Ru2SiB2 (space group I4/mmm) was studied in r²SCAN, where its density of states at the Fermi level equals 0.17 per eV per atom.

Within r²SCAN, Al2 Au3 La1 (space group Cmmm, #65) is found to have a density of states at the Fermi level of 0.42 per eV per atom.

Within r²SCAN, Y2AuGa3 (space group Cm) is found to have a density of states at the Fermi level of 0.45 per eV per atom.

As1 Ge1 Pt6 Sr2 (space group C2/m, #12) was studied in r²SCAN, where its density of states at the Fermi level equals 0.33 per eV per atom.

Au6 Mg5 Y1 (space group P2/m, #10) was studied in r²SCAN, where its density of states at the Fermi level equals 0.32 per eV per atom.

Within r²SCAN, Mo1 Pt2 Rh1 (space group I-4m2, #119) is found to have a density of states at the Fermi level of 0.92 per eV per atom.

Within r²SCAN, Hf5Te4 (space group I4/m) is found to have a density of states at the Fermi level of 0.58 per eV per atom.

In2 Ta3 Te6 (space group R32, #155) was studied in r2SCAN+rVV10, where its density of states at the Fermi level equals 0.37 per eV per atom.

Within r²SCAN, Ni1 Sb3 Ti5 (space group P63/mcm, #193) is found to have a density of states at the Fermi level of 0.65 per eV per atom.

Within r²SCAN, Ca1 Pd6 Sb1 (space group P4/mmm, #123) is found to have a density of states at the Fermi level of 0.40 per eV per atom.

Within r²SCAN, Au1 Ba1 P1 Rh1 (space group P4/nmm, #129) is found to have a density of states at the Fermi level of 0.49 per eV per atom.

Within r²SCAN, Ir1 Rh2 Sr1 (space group R-3m, #166) is found to have a density of states at the Fermi level of 1.06 per eV per atom.

Within r2SCAN+rVV10, Ge1 Si1 Te2 Zr2 (space group P-4m2, #115) is found to have a density of states at the Fermi level of 0.19 per eV per atom.

Fe5 Ga2 Mn5 (space group C2/m, #12) was studied in r²SCAN, where its density of states at the Fermi level equals 0.52 per eV per atom.

Sc3Zr2In (space group Pmc21) was studied in r²SCAN, where its density of states at the Fermi level equals 0.68 per eV per atom.

Within r2SCAN+rVV10, RbTlPSe4 (space group P21/m) is found to have a density of states at the Fermi level of 0.56 per eV per atom.

Mn1 Ni5 Zn2 (space group I4/mmm, #139) was studied in r²SCAN, where its density of states at the Fermi level equals 0.54 per eV per atom.

Ca1 In4 Pd2 Sr1 (space group Amm2, #38) was studied in r²SCAN, where its density of states at the Fermi level equals 0.36 per eV per atom.

Within r²SCAN, Al1 Ni5 Sc4 (space group P4/mmm, #123) is found to have a density of states at the Fermi level of 0.58 per eV per atom.

Within r²SCAN, La2TiIr4Si3 (space group P-4m2) is found to have a density of states at the Fermi level of 0.47 per eV per atom.

As1 S3 Te3 Y8 (space group R-3m, #166) was studied in r2SCAN+rVV10, where its density of states at the Fermi level equals 0.34 per eV per atom.

Within r²SCAN, Co1 N4 Nb2 Sr1 (space group Cmcm, #63) is found to have a density of states at the Fermi level of 0.11 per eV per atom.

Within r²SCAN, SrMg3Rh2 (space group P6/mmm) is found to have a density of states at the Fermi level of 0.40 per eV per atom.

Within r²SCAN, Ba3 Bi2 O7 (space group I4/mmm, #139) is found to have a density of states at the Fermi level of 0.15 per eV per atom.